First-principles data

| formula | symmetry | case | method | result |
|---|---|---|---|---|
| FeCo9 | P4/m | - | GGA-PBEsol | smallest principal value of the phonon-limited resistivity tensor at room temperature 2.47 μΩ cm; mean current spin polarization ⟨P⟩ (e-ph scattering only) 92 %; magnitude of the mean phonon-limited current spin polarization 92 %; phonon-limited current spin polarization P, maximized over direction 93 % |
| HfTiSi | P-62m | - | r²SCAN | smallest principal value of the phonon-limited resistivity tensor at room temperature 13.41 μΩ cm; resistivity anisotropy ρ_max/ρ_min 4.35; phonon contribution to the resistivity at 77 K (Ziman formula, r2SCAN meta-GGA) 3.08 μΩ cm; r2SCAN relative temperature coefficient of the electron-phonon resistivity, d(ln ρ)/dT, at room temperature 0.396 % per K; Drude momentum relaxation time at room temperature calculated with r²SCAN 22.3 fs; r2SCAN plasma frequency 2.82 eV |
| Nb2CAs MAX phase | - | spin-orbit: if heavy | r²SCAN | smallest principal value of the phonon-limited resistivity tensor at room temperature 14.85 μΩ cm; resistivity anisotropy ρ_max/ρ_min 1.37; ρph(77 K) from Ziman's formula (r2SCAN, with any SOC correction) 1.84 μΩ cm; phonon-limited TCR at room temperature (r2SCAN, including any SOC correction) 0.411 % per K; τ_Drude (300 K, r2SCAN, SOC-corrected where applicable) 10.3 fs; plasma frequency ωp (r²SCAN, with any spin-orbit correction) 5.13 eV |
| HfNbBi2 | Amm2 | - | r²SCAN | smallest principal value of the phonon-limited resistivity tensor at room temperature 85.65 μΩ cm |
| Co3Ni4Zn | I4/mmm | - | GGA-PBEsol | smallest principal value of the phonon-limited resistivity tensor at room temperature 3.96 μΩ cm; mean current spin polarization ⟨P⟩ (e-ph scattering only) 87 %; magnitude of the mean phonon-limited current spin polarization 87 %; phonon-limited current spin polarization P, maximized over direction 87 % |
| Y2Cu3Al5 | P4mm | - | r²SCAN | smallest principal value of the phonon-limited resistivity tensor at room temperature 11.81 μΩ cm; resistivity anisotropy ρ_max/ρ_min 1.79; phonon contribution to the resistivity at 77 K (Ziman formula, r2SCAN meta-GGA) 2.05 μΩ cm; r2SCAN relative temperature coefficient of the electron-phonon resistivity, d(ln ρ)/dT, at room temperature 0.372 % per K; Drude momentum relaxation time at room temperature calculated with r²SCAN 14.2 fs; r2SCAN plasma frequency 4.99 eV |
| LiZn3 | R32 | - | GGA-PBEsol | smallest principal value of the phonon-limited resistivity tensor at room temperature 8.85 μΩ cm; resistivity anisotropy ρ_max/ρ_min 1.26; electron-phonon resistivity at 77 K in the Ziman approximation 1.92 μΩ cm; phonon-limited TCR at room temperature 0.357 % per K; Drude relaxation time at room temperature 10.3 fs; PBEsol plasma energy 6.80 eV |
| TcMn3B4 | Cmc21 | - | GGA-PBEsol | smallest principal value of the phonon-limited resistivity tensor at room temperature 55.38 μΩ cm; mean current spin polarization ⟨P⟩ (e-ph scattering only) -72 %; magnitude of the mean phonon-limited current spin polarization 72 %; phonon-limited current spin polarization P, maximized over direction 78 % |